First-principles data

* NaGdTe2 (#166): r²SCAN+rVV10 mean Bader charge (Na) 0.86 e, mean Bader charge (Gd) 1.77 e, mean Bader charge (Te) -1.31 e